[HSE06 on r2SCAN geometries] amorphous InGaZnO_x (In/Ga/Zn molar ratio 1/3/6), O atom (bonded to 1 Ga and 3 Zn; 3.53 Å from the defect) at an O vacancy holding two H (charge +2; as one H on metal and a hydroxyl; the missing O was bonded to 1 Ga and 3 Zn; nearest metals Ga at 1.7 Å, Zn at 2.0 Å, Zn at 2.1 Å, Zn at 2.4 Å and Ga at 3.3 Å) (remark: such values missed their lab check; a learned potential made the glass; includes a lasting rearrangement of the glass): ¹⁷O C_Q = 2.11 MHz
[scalar-relativistic MP2] isolated neutral Ga–Te atom pair, ΔE = E_pair − ΣE_atom, lowest electronic state identified (remark: not checked against measurements): pair potential V(r) at r = 1.4 Å = 28.09 eV, pair potential V(r) at r = 1.5 Å = 17.41 eV, pair potential V(r) at r = 1.6 Å = 10.22 eV, pair potential V(r) at r = 1.8 Å = 2.114 eV, pair potential V(r) at r = 2 Å = -1.381 eV, pair potential V(r) at r = 2.2 Å = -2.642 eV